When a Ba$_{2}$NdRuO$_{6}$(100) slab in C2/m, No. 12 is calculated with r²SCAN, the surface energy is 1.02 J/m2.

When the (10-1) surface of ZnSnSbP in Cc is calculated with r²SCAN+rVV10, the surface energy is 0.68 J/m2.

When V3Se4 in C2/m is calculated with PBEsol+DMFT at 600 K with a fixed double counting, paramagnetic, the paramagnet's gap by DMFT is 0.0 eV, the instantaneous local moment by DMFT is 2.721 μB and the lasting local moment by DMFT is 2.40 μB.

When MgBeSe2 in I-42d is calculated with diffusion Monte Carlo on cohesion (with LDA's fixed nodes), the cohesive energy by diffusion Monte Carlo is 3.75 eV per atom.

When a SrInI$_{3}$(010) slab in Cmcm, No. 63 is calculated with r²SCAN+rVV10, the surface energy is 0.19 J/m2.

When Co$_{4}$GaGe$_{3}$ in R3, No. 146 is calculated with r²SCAN, the shear modulus is 92 GPa and the Young's modulus is 234 GPa.

We ran r²SCAN on a Zr$_{2}$NiAs(111) slab in P2$_{1}$/m, No. 11 (non-spin-polarized) and found that its surface energy is 1.57 J/m2.

When Ag$_{2}$HgGeSe$_{2}$S$_{2}$ in C2, No. 5 is calculated with G0W0 with spin-orbit coupling, the computed band gap is 1.05 eV.

When GdFeO3 in Pnma is calculated with r²SCAN, the shear modulus is 85 GPa and the Young's modulus is 221 GPa.

We ran PBEsol+DMFT at 600 K with U = 5.6 eV and a fixed double counting, paramagnetic on LiFe$_{6}$Ge$_{4}$ in R$\bar{3}$m, No. 166 (u: 5.6, double counting: fixed, bands: pbesol, kelvin: 600) and found that its paramagnet's gap by DMFT is 0.0 eV, its mass enhancement by DMFT is 3.25, its electronic heat capacity coefficient γ by DMFT, per formula unit is 210.6 mJ/(mol K²), its paramagnet's largest lasting local moment along one axis by DMFT is 1.41 μB and its largest instantaneous local moment along one axis by DMFT is 2.14 μB.

We ran r²SCAN+rVV10 on RbLiBr2 in Cmcm and found that its shear modulus is 8 GPa and its Young's modulus is 21 GPa.

When Hf$_{2}$Ti$_{2}$C$_{3}$ in C2/m, No. 12 is calculated with r²SCAN, the volume is 13.0 Å³/atom.